With RPBE, we obtain for cubic TiN [Fm-3m, no. 225] (constant negative pressure, P = −2 GPa) a cell length a of 4.284 Å. Measurements on TiN (fcc, Fm-3m) at ambient pressure find a = 4.24 Å (bulk). With GGA-PBEsol, we obtain for a superlattice of alternating rutile TiO2 and SnO2 layers in the (101) orientation (alternating 2 and 1 cation planes, zero stress, space group P21/c, ideal rutile axes) (remark: not checked against measurements; the rutile cell can't hold a distortion that may lower it) an a-axis length of 4.665 Å, a unit cell parameter b of 4.671 Å, a unit-cell edge length c of 3.046 Å, a unit-cell volume per formula unit (V/Z) of 33.19 Å3 and a largest cell-angle deviation Δθ_max from 90° of 0.1 deg. With GGA-PBEsol, we obtain for a rutile TiO2 supercell (16 formula units) with 1 Mg and 2 Ta substituting for Ti atoms (lowest-energy config. found, stress = 0, SG Cm, ideal rutile axes, a ≤ b) (remark: not checked against measurements; the rutile cell can't hold a distortion that may lower it) an a-axis length of 4.622 Å, a unit cell parameter b of 4.622 Å, a unit-cell edge length c of 2.964 Å, a unit-cell volume per formula unit (V/Z) of 31.65 Å3 and a largest cell-angle deviation Δθ_max from 90° of 0.1 deg. Calculations on perovskite LaScO3 ((111) film at +2% biaxial strain, space group P21/c, pseudocubic axes a ≤ b ≤ c) with DFT-LDA (remark: not checked against measurements) yield an a-axis length of 4.013 Å, a unit cell parameter b of 4.013 Å, a unit-cell edge length c of 4.037 Å, a unit-cell volume per formula unit (V/Z) of 64.95 Å3, a mean octahedron–anion–octahedron bond angle of 148.1 deg and a largest cell-angle deviation Δθ_max from 90° of 1.7 deg.